Simulation summary

Task: estimate the r2SCAN result for Sc₄Pd₂PtAg in #166.
Answer: calculated SOC-corrected band gap 0.00 eV

Q: What does r2SCAN give for CoAu₅ in #123?
A: The calculated SOC-corrected band gap is 0.00 eV.

Q: What does r2SCAN give for Ir₂Zn in #12?
A: The calculated SOC-corrected band gap is 0.00 eV.

Task: estimate the r2SCAN result for Ca₃Ag₂AuIn₃ in #189.
Answer: calculated SOC-corrected band gap 0.00 eV

Task: estimate the r2SCAN result for VPd₂Pt₄ in #12.
Answer: calculated SOC-corrected band gap 0.00 eV

Task: estimate the r2SCAN result for Hf₂ZrNiRh₂Al₃ in #38.
Answer: calculated SOC-corrected band gap 0.00 eV

Q: What does r2SCAN give for TaV₆Mo₅ in #65?
A: The calculated SOC-corrected band gap is 0.00 eV.

Q: What does r2SCAN give for HgMn₄PaS₈ in #160?
A: The calculated SOC-corrected band gap is 0.00 eV.

Q: What does r2SCAN give for Mg₅In₁₂Sn₂ in #12?
A: The calculated SOC-corrected band gap is 0.00 eV.

Task: estimate the HSE06 result for SrSn₂ in #227.
Answer: calculated SOC-corrected band gap 0.00 eV

Q: What does r2SCAN give for CeIrAlH₂ in #194?
A: The calculated SOC-corrected band gap is 0.00 eV.

Task: estimate the r2SCAN result for PdPt₄Zn₂ in #166.
Answer: calculated SOC-corrected band gap 0.00 eV

Task: estimate the HSE06 result for LuRhPo in #216.
Answer: calculated SOC-corrected band gap 0.00 eV

Q: What does HSE06 give for Hf₂AsPS₂ in #44?
A: The calculated SOC-corrected band gap is 0.00 eV.

Q: What does r2SCAN give for PbYb₂AlF₉ in #2?
A: The calculated SOC-corrected band gap is 0.00 eV.

Task: estimate the r2SCAN result for TaFePd14 in P4/mmm.
Answer: calculated SOC-corrected band gap 0.00 eV